C at the Σ3 (111)[1-10] symmetric tilt grain boundary in fcc Cu, one solute atom per 0.66 nm² | r2SCAN (remark: this method missed its lab check) | E_seg,min (from a bulk Cu interstitial site, negative if bound) -0.04 eV
an isolated pair of neutral Ag and Os atoms, lowest electronic state found | scalar-relativistic r2SCAN | energy of the next electron configuration found above the lowest at 1.1 Å separation 0.81 eV | energy of the next electron configuration found above the lowest at 1.2 Å separation 0.58 eV | energy of the next electron configuration found above the lowest at 1.3 Å separation 0.68 eV | energy of the next electron configuration found above the lowest at 1.4 Å separation 0.92 eV | energy of the next electron configuration found above the lowest at 1.5 Å separation 0.92 eV | energy of the next electron configuration found above the lowest at 1.6 Å separation 0.39 eV
gas-phase dissociative ionization e⁻ + Hf(MeCp)2Me(OMe) → Hf(MeCp)2(OMe)⁺ + CH3 + 2 e⁻ | PBE0-D3(BJ)//ωB97X-D3(BJ) (remark: not checked against measurements) | thermochemical onset at 0 K 7.97 eV
amorphous In-Ga-Zn oxide (In:Ga:Zn = 5:1:6), In atom (bonded to 6 O; 2.70 Å from the defect) at interstitial H (charge +1; as a hydroxyl; nearest metals Zn at 2.4 Å, Zn at 2.6 Å, In at 2.7 Å, In at 2.9 Å and Zn at 3.0 Å) | r2SCAN (remark: not checked against measurements; a learned potential made the glass; without the cell's charged background, about 0.2 eV higher per unit of positive charge; with the core hole its sign may differ) | initial-state In 1s core-level shift (CLS) from the mean In binding energy in the defect-free film 0.10 eV | In 1s binding energy shift without final-state effects, relative to the same atom in the absence of the defect 0.38 eV